| formula | system | functional | remark | valence band maximum below the vacuum level [eV] |
|---|---|---|---|---|
| WS2 | sheet, two layers, parallel, S over S | HSE06@PBE | - | 5.74 |
| tungsten dioxide (WO2) | nanosheet | rev-vdW-DF2 | - | 6.69 |
| ScSbSe2Te | nanosheet, two layers, parallel, Te over Se | revTPSS | doubtful | 3.97 |
| Bi2Se2Te | nanosheet | vdW-DF-cx | - | 5.99 |
| platinum diselenide (PtSe2) | nanosheet | LDA | - | 5.91 |
| AsSbSe2Te | nanosheet, two layers, turned 180°, Se over Se | PBE+D3(BJ) | doubtful | 5.31 |
| Sb2SeTe2 | nanosheet | HSE06@PBE | doubtful | 4.99 |
| InTe | sheet, two layers, turned 180°, Te over Te | r²SCAN+D3(BJ) | - | 5.43 |